Calculated properties

With r²SCAN+rVV10, we obtain for Ni3IrSe8 (P-3m1) a N(EF) with SOC of 0.35 per eV per atom.

With r2SCAN, we obtain for AuPd2Sr8 (C2/m) (remark: metallic, and in good metals electrons carry most of the heat) a ratio of bulk to shear moduli (K/G) of 2.29, a longitudinal sound velocity vL of 2.84 km s⁻¹, a shear wave velocity of 1.49 km s⁻¹, an average sound speed v_avg of 1.67 km s⁻¹, a θ_Debye of 143 K and a minimum phonon thermal conductivity of 0.27 W/(m K).

Calculations on SnAs2Te4 (Cmcm) with r²SCAN+rVV10 yield a density of states at the Fermi energy of 0.024 per eV per atom.

Calculations on the 155Gd Mössbauer spectrum of CoGdCsO3 (Cmcm) with r2SCAN yield an isomer shift δ at the Gd site referred to a source embedded in SmPd3 of 0.51 mm/s, a Gd quadrupole coupling constant of 9.42 mm/s, an EFG tensor eigenvalue Vzz for Gd of 21.4 ×10²¹ V/m² and an EFG asymmetry parameter η at the Gd site of 0.61.

With r2SCAN, we obtain for SnZn2K3F9 (P-3m1) an energy separation between the two highest valence bands of 2.22 eV.

Calculations on Mn2CuCsCl8 (P-3) with r²SCAN+U+rVV10 yield an opposite-spin valence band edge below the VBM of 0.48 eV and an energy separation between the spin-up and spin-down conduction band minima of 3.87 eV.

Calculations on Ni3Co (Cmmm) with r2SCAN yield a relative change in magnetic moment per unit volumetric strain, (dM/M)/(dV/V) of 0.56 and a bulk modulus of 218 GPa.

With r2SCAN, we obtain for Sc4NS3 (Cmmm) a real permittivity ε′ at 633 nm of -3.6 and an imaginary dielectric function ε2(633 nm) of 5.5.

Calculations on Ru4MgSb12 (Im-3) with r2SCAN (remark: metallic, and in good metals electrons carry most of the heat) yield a ratio of bulk to shear moduli (K/G) of 3.25, a longitudinal sound velocity vL of 4.24 km s⁻¹, a shear wave velocity of 1.98 km s⁻¹, an average sound speed v_avg of 2.23 km s⁻¹, a θ_Debye of 230 K and a minimum phonon thermal conductivity of 0.55 W/(m K).

Calculations on PdRbF4 (C2/c) with HSE06 yield a theoretical min. direct gap of 2.70 eV.

With r2SCAN, we obtain for Al2Pd9Zr (P4/mmm) a mean atoms-in-molecules (AIM) basin volume for Zr of 12.2 Å³, a mean atoms-in-molecules (AIM) basin volume for Pd of 17.0 Å³ and a mean atoms-in-molecules (AIM) basin volume for Al of 7.7 Å³.

With r²SCAN+rVV10, we obtain for BaAuSb (I41md) a closest Au–Sb contact distance of 2.73 Å and a closest Ba–Au contact distance of 3.61 Å.

With r2SCAN, we obtain for Ga5Pt2Y4 (P2/m) an Y 4d electron count per atom (filled states) of 2.0, an occupied Y 4d band centre relative to EF of -2.58 eV, a Pt 5d electron count per atom (filled states) of 9.0, an occupied Pt 5d band centre relative to EF of -3.69 eV, a Ga 4s electron count per atom (filled states) of 1.2 and an occupied Ga 4s band centre relative to EF of -6.25 eV.

Calculations on MoW3Se6S2 (P3m1) with r²SCAN+rVV10 yield a mean Bader charge on tungsten atoms of 1.27 e, a mean Bader charge on molybdenum atoms of 1.05 e, a mean Bader charge on selenium atoms of -0.56 e and a mean Bader charge on sulfur atoms of -0.75 e.

Calculations on B2SeS2 (I41md) with r2SCAN yield a shear modulus μ of 66.8 GPa, a Young's modulus of elasticity of 155 GPa, a Poisson's ratio (μ) of 0.16, a ρ of 3.44 g cm⁻³, a bulk modulus of 75.7 GPa and an A^U of 0.32.

With r2SCAN, we obtain for TiPd8Al2 (Immm) a L* value of 83, a CIELAB a* (+ red, − green) of 0.00, a b* coordinate in CIELAB colour space of -2 and a CIE 1976 a,b chroma of 2.

Calculations on C11H10N2O4 (P-1) with r²SCAN+rVV10 yield a mh* (5° from a) of 2.6 m_0, a hole effective mass mh* at 11° from the (001) normal of 17 m_0 and an effective hole mass at 10 degrees from the direction perpendicular to the a–c plane of 26 m_0.

With r²SCAN+U, we obtain for Mo6O11 (P-1) a net magnetic moment μ of 0.00 Bohr magnetons per atom.

With r2SCAN, we obtain for La3BC3 (Cmcm) a mean atoms-in-molecules (AIM) basin volume for La of 21.4 Å³, a mean atoms-in-molecules (AIM) basin volume for B of 4.9 Å³ and a mean atoms-in-molecules (AIM) basin volume for C of 20.1 Å³.

Calculations on Nb5Ir (Cmmm) with r2SCAN yield a N(EF) with SOC of 0.52 per eV per atom and a cohesive energy with SOC of 6.66 eV atom⁻¹.

With r2SCAN, we obtain for PtFeSc4 (C2/c) a net magnetic moment μ of 0.00 Bohr magnetons per atom.

With r²SCAN+rVV10 shifted to the HSE06 gap, we obtain for C17H14ClFN2O (P-1) a direct absorption edge (α = 1 μm⁻¹) of 3.71 eV, a theoretical blueshift of the absorption onset from the bandgap of 0.03 eV, a direct absorption edge (α = 10 μm⁻¹) of 3.71 eV, an α_dir(589 nm) of 0.00 per μm and a photovoltaic efficiency limit of a 0.5 μm film from direct optical transitions of 0.5 %.

With r2SCAN, we obtain for ThBaF6 (P-1) a mean Bader charge on barium atoms of 1.76 e, a mean Bader charge on thorium atoms of 3.04 e and a mean Bader charge on fluorine atoms of -0.80 e.

With r2SCAN, we obtain for Au2PtPd3 (P4/mmm) (remark: metallic, and in good metals electrons carry most of the heat) a ratio of bulk to shear moduli (K/G) of 3.74, a longitudinal sound velocity vL of 3.98 km s⁻¹, a shear wave velocity of 1.77 km s⁻¹, an average sound speed v_avg of 1.99 km s⁻¹, a θ_Debye of 237 K and a minimum phonon thermal conductivity of 0.66 W/(m K).